At the optB86b-vdW level, SeI2 (selenium diiodide) [P42/mnm] (remark: the crystal is unstable) shows an energy to give off solid I of -0.166 eV per I atom.